First-principles data

[r2SCAN+rVV10] triclinic C32H36N2 (P-1, no. 2): formation energy per atom = -0.04 eV atom⁻¹
[r2SCAN+U] trigonal IrFeCsO6 (P312, no. 149): formation energy per atom = -1.07 eV atom⁻¹
[r2SCAN+U] CaVO3 (P-1): formation energy per atom = -2.88 eV atom⁻¹
[r2SCAN] tetragonal ZnFeTi6 (I4/mmm, no. 139): formation energy per atom = -0.05 eV atom⁻¹